DFT results

formula & space group & method & elastic constant C$_{13}$ [GPa] & elastic constant C$_{33}$ [GPa] & elastic constant C$_{44}$ [GPa] & VRH Poisson's ratio & aggregate compressional wave velocity V$_P$ [km s⁻¹] & polycrystalline transverse sound velocity [km s⁻¹] \\
\hline
K2InH5 & P4/mmm & DFT-PBEsol & 9.49 & 63.71 & 9.97 & 0.251 & 3.655 & 2.108 \\